Calculated properties

[PET-OMAD-S (machine-learned potential)] RuAl₂ (100) (I4/mmm), slab thickness = 12.5 Å: surface energy per unit area = 2.52 J/m²
[r2SCAN] B1 aluminum nitride (001), slab thickness = 6.1 Å (remark: doubtful: it includes the strain energy of another functional's geometry): surface energy per unit area = 1.60 J/m²
[PBE] WC-type molybdenum monocarbide (112̄0), slab thickness = 4.3 Å (remark: doubtful: it includes the strain energy of another functional's geometry): surface energy per unit area = 3.39 J/m²
[PBEsol] TiTaNbC₃ (010) (Imm2), slab thickness = 6.6 Å: surface energy per unit area = 1.76 J/m²
[PBE] InGaAsSb (112̄0) (R3m), slab thickness = 8.8 Å: surface energy per unit area = 0.28 J/m²
[EAM (force field)] δ-Al₃Ni₂ (0001) (P3̄m1), slab thickness = 9.7 Å: surface energy per unit area = 1.36 J/m²
[PET-MAD-S 1.6 (machine-learned potential)] ordered In₀.₂₅Ga₀.₇₅As (010) (Cm), slab thickness = 4.1 Å: surface energy per unit area = 0.48 J/m²
[PBE] tetragonal WSi2 (I4/mmm), (110) surface, 6.8 Å film (remark: doubtful: it includes the strain energy of another functional's geometry): surface energy per unit area = 2.25 J/m²
[r2SCAN] Ga₂Al₃As₄Sb (112̄0) (R3m), slab thickness = 8.1 Å (remark: doubtful: it includes the strain energy of another functional's geometry): surface energy per unit area = 0.71 J/m²
[LDA] rammelsbergite (NiAs2) (Pnnm), (010) surface, 11.5 Å film (remark: doubtful: it includes the strain energy of another functional's geometry): surface energy per unit area = 1.36 J/m²
[PBE+D3(BJ)] AgAlSSe (010) (Cc), slab thickness = 4.2 Å (remark: doubtful: it includes the strain energy of another functional's geometry): surface energy per unit area = 0.50 J/m²
[r2SCAN] brookite (titanium dioxide), (010) surface, slab thickness = 13.9 Å: surface energy per unit area = 1.14 J/m² [measured: TiO2 (brookite, Pbca): mean surface energy = 1 J/m² (calorimetry)]
[PBE] InGaTe5 (I-4), (100) surface, 15.9 Å film (remark: doubtful: it includes the strain energy of another functional's geometry): surface energy per unit area = 0.14 J/m²
[r2SCAN] InAlNSb (P3m1), (11-20) surface, 5.8 Å film (remark: doubtful: it includes the strain energy of another functional's geometry): surface energy per unit area = 0.39 J/m²
[PBEsol] RuTeSe (010) (Pmn2₁), slab thickness = 18.5 Å: surface energy per unit area = 1.23 J/m²
[PBE] W2AlSi3 (P4mm), (110) surface, 9.1 Å film: surface energy per unit area = 2.20 J/m²
[MACE-MPA-0 (machine-learned potential)] lanthanum nickel borocarbide (100) (I4/mmm), slab thickness = 7.5 Å: surface energy per unit area = 1.51 J/m²
[r2SCAN] VWN₂ (100) (Imm2), slab thickness = 4.2 Å (remark: doubtful: it includes the strain energy of another functional's geometry): surface energy per unit area = 3.10 J/m²
[PBE] TiSnSe₄ (110) (Imma), slab thickness = 10.4 Å (remark: doubtful: it includes the strain energy of another functional's geometry): surface energy per unit area = 0.15 J/m²
[PBE] LiAuSn (101̄0) (P6₃/mmc), slab thickness = 12.3 Å: surface energy per unit area = 0.90 J/m²
[PET-OMat-S (machine-learned potential)] ZrNbN2 (P-6m2), (11-20) surface, 6.1 Å film: surface energy per unit area = 2.10 J/m²
[LDA] fcc aluminum (111), slab thickness = 16.2 Å: surface energy per unit area = 0.98 J/m² [measured: Al (fcc, Fm-3m): mean surface energy = 1.1 J/m²]
[PBEsol] Na4IrO4 (I4/m), (001) surface, 9.4 Å film: surface energy per unit area = 0.50 J/m²
[PBE] Al₂CS (112̄0) (R3m), slab thickness = 10.4 Å: surface energy per unit area = 1.15 J/m²
[MACE-MPA-0 (machine-learned potential)] AlTaO4 (C2/c), (010) surface, 5.0 Å film (remark: doubtful): surface energy per unit area = 0.51 J/m²
[PBE] TaTiRu₂ (100) (Pmma), slab thickness = 8.8 Å (remark: doubtful: it includes the strain energy of another functional's geometry): surface energy per unit area = 2.13 J/m²
[PET-OMAD-S (machine-learned potential)] Zr₃Ta₂C₅ (100) (R3̄m), slab thickness = 5.6 Å: surface energy per unit area = 4.24 J/m²
[PBEsol+D3(BJ)+U] HgZnSSe (R3m), (11-20) surface, 6.2 Å film (remark: doubtful: it includes the strain energy of another functional's geometry): surface energy per unit area = 0.55 J/m²
[CHGNet 0.3.0 (machine-learned potential)] ordered GeS₀.₅Te₀.₅ (010) (Cm), slab thickness = 4.0 Å: surface energy per unit area = 0.11 J/m²
[PBEsol] B₂NP (112̄0) (R3m), slab thickness = 5.8 Å: surface energy per unit area = 0.20 J/m²
[vdW-DF-C09] Sc3Al2N5 (C2/m), (100) surface, 13.9 Å film (remark: doubtful: it includes the strain energy of another functional's geometry): surface energy per unit area = 2.37 J/m²
[r²SCAN+rVV10] LiInSe2 (Pna21), (010) surface, 17.1 Å film: surface energy per unit area = 0.53 J/m²